DFT results

According to r²SCAN+rVV10, MoO2Cl2 adsorbed on a full inhibitor layer of pinacolborane (bound by HBpin + H* → BC6H12O2* + H2; 2.7 per nm²), less one molecule per cell, on amorphous Al2O3 with 7.2 OH per nm² (1.11 nm² cell) (remark: one patch of a glass that a learned potential made; the slab has a lower form) has a d_min(Cl_molecule–H_surface) of 2.40 angstrom, a d_min(O_molecule–H_surface) of 2.01 angstrom, a d_min(Mo_molecule–O_surface) of 2.11 angstrom, a z(Mo, precursor) − z(top heavy atom, undisturbed layer) of -2.0 angstrom and a total Bader charge of the adsorbed molecule of -0.15 e.